Simulation summary

TiNb2WCo2 (space group I4mm) / HSEsol (remark: doubtful: it includes the strain energy of another functional's geometry) / energy of mixing from Ti3WCo2 and Nb3WCo2 in the P4/mmm structure 260.5 meV/atom
TiNb5W2Co4 (space group I4/mmm) / optB88-vdW (remark: doubtful: it includes the strain energy of another functional's geometry) / energy of mixing from Ti3WCo2 and Nb3WCo2 in the P4/mmm structure -2.246 meV/atom